## cubic Ag₄O₄STe (space group P2₁3)
r2SCAN results
theoretical density: 6.51 g/cm^3
E_compound − E_competing phases: -13 meV/atom
cohesive energy: 3.56 eV/atom

## monoclinic GeNaO₅Sb (space group C2/c)
r2SCAN+rVV10 results
theoretical density: 5.05 g/cm^3
E_compound − E_competing phases: -1 meV/atom
cohesive energy: 4.62 eV/atom

## NdCuOTe (space group P4/nmm)
r2SCAN+rVV10 results
theoretical density: 7.47 g/cm^3
E_compound − E_competing phases: 19 meV/atom

## orthorhombic CaCu₃Ni₂ (space group Cmmm)
r2SCAN results
theoretical density: 6.86 g/cm^3
E_compound − E_competing phases: -3 meV/atom
cohesive energy: 3.96 eV/atom
density of states at the Fermi energy: 0.48 per eV per atom